Calculated properties

Formula, Case, Functional, Remark, Distance between the attacked Ge and the leaving O [Å], Ge···H separation of the attacked centre and the guest molecule's attacking atom [Å], r(attacking H···transferred H) [Å], d(O_leaving–H_transferred) [Å]
GeO2 glass, "reaction Ge-O + H2 → Ge-H + H-O of one molecule with one Ge-O bond, final state, one representative site with initial d(Ge–O) = 1.75 Å and ∠Ge–O–Ge = 132°, attacked Ge neighbors 4 O, leaving O neighbors 2 Ge", r2SCAN+rVV10, a learned potential made the glass; reducing the cations instead may be far more favourable, 2.33, 1.52, 2.22, 0.99